crystal  symmetry  case  method  remark  calculated electronic band gap [eV]
GeSi2O6  C2  -0.8% (001) biaxial strain  HSE06@PBE  -  6.7
Sn2Pt2S7Se  P3m1  -  HSE06@PBE  doubtful: the step to a band edge, which was taken from another method's bands, may not hold here  1.1
BiSc3Se2Te4  -  sheet  LDA  -  0.7
CaSn2ZnO4  I4mm  +2% (001) biaxial strain, out-of-plane dimension fixed  vdW-DF-C09  -  1.4